Computed values

Compound	System	Functional	Remark	Base-10 logarithm of the per-site net rate in s⁻¹ at 150 °C, assuming no competing reactions	Base-10 logarithm of the per-site net rate in s⁻¹ at 250 °C, assuming no competing reactions	Base-10 logarithm of the per-site net rate in s⁻¹ at 350 °C, assuming no competing reactions	Base-10 logarithm of the per-site net rate in s⁻¹ at 450 °C, assuming no competing reactions
a-SiO2 (4.1 OH/nm²)	reaction C4H12NOSi* + H* → C4H13NOSi at a full inhibitor layer of bis(dimethylamino)dimethylsilane (bound by SiMe2(NMe2)2 + H* → SiC4H12N* + C2H7N; 2.1 per nm²), cell footprint 1.45 nm²	transition-state theory on ωB97M-V//r2SCAN+rVV10	r2SCAN+rVV10 missed its lab check on layers' densities and losses; a lower path may exist; one patch of a glass that a learned potential made; the adsorbed product is no minimum; the loss may only thin the layer; the products lie above the transition state; the slab has a lower form	-10.7	-5.1	-1.5	0.9